compound & symmetry & case & theory & remark & result \\
\hline
orthorhombic PbSnCaTe$_3$ & No. 44 & - & PBEsol & - & calculated electronic band gap 0.80 eV \\
tetragonal Al$_3$CuRu$_2$ & No. 123 & - & r2SCAN & - & D(E) averaged from about 0.4 eV below to about 0.4 eV above E$_F$ 0.353 states/eV per atom \\
tetragonal Ni$_5$GeGa & No. 123 & - & r2SCAN & - & volume per atom 12.0 Å³ per atom \\
orthorhombic AlCd$_4$ & No. 71 & - & PBEsol & without LO-TO splitting & highest-frequency Γ mode without LO–TO splitting 187 cm⁻¹ \\
orthorhombic Ca$_3$GeF$_2$ & No. 63 & - & r²SCAN+rVV10 & - & calculated min. direct gap 1.330 eV \\
orthorhombic ordered PbGe$_{0.25}$Sn$_{0.75}$ & No. 38 & (010) plane strained biaxially by -2.4%, remaining dimensions unchanged & r2SCAN & without LO-TO splitting & highest-frequency Γ mode without LO–TO splitting 202 cm⁻¹ \\
monoclinic ordered Ba$_{0.2}$Sr$_{0.8}$O & No. 12 & - & SevenNet-0 (machine-learned potential) & - & volume per atom 18.5 Å³ per atom \\
orthorhombic Ga$_2$In$_4$NPSb$_4$ & No. 25 & - & HSE06 & - & D(E) averaged from about 0.4 eV below to about 0.4 eV above E$_F$ 0.100 states/eV per atom \\
MnAs2 & Pnnm & - & PBEsol+DMFT & - & maximum long-time d-shell magnetic moment in the paramagnetic phase 1.211 Bohr magnetons; largest equal-time local magnetic moment of any d shell 2.175 Bohr magnetons; quasi-particle mass in units of the bare band mass 2.607 \\
monoclinic Zn$_3$PbSe$_2$Te$_2$ & No. 6 & - & PBEsol & doubtful & hole conductivity effective mass (directional harmonic mean) 0.493 m₀ \\
tetragonal AlNiGe & No. 129 & - & HSE06 & - & calculated electronic band gap 0.00 eV \\
orthorhombic TeO$_2$ & No. 43 & +4.5% [100]/[010] shear strain & HSE06 & - & mean NN distance 1.871 Å; shortest Te nearest-neighbour distance 1.864 Å; maximum distance from Te to its first-shell neighbors 2.140 Å \\
Rb4SSe & P4/mmm & +1% biaxial strain in the (001) plane, other dimensions held & HSE06 & - & lowest optical-branch frequency at the BZ center (negative for an imaginary mode) 43.60 cm⁻¹ \\
trigonal Ge$_5$Si$_2$C & No. 156 & under uniaxial strain of -1.5% in the [11$\bar{2}$0] direction & SevenNet-0 (machine-learned potential) & without LO-TO splitting & highest-frequency Γ mode without LO–TO splitting 678 cm⁻¹ \\
Mg2Zn3S4Se & I-4m2 & - & MACE-MPA-0+D3(BJ) (machine-learned potential) & - & lowest optical-branch frequency at the BZ center (negative for an imaginary mode) 53.33 cm⁻¹ \\
TaV2N3 & R32 & - & PBEsol & - & volume per atom 9.2 Å³ per atom \\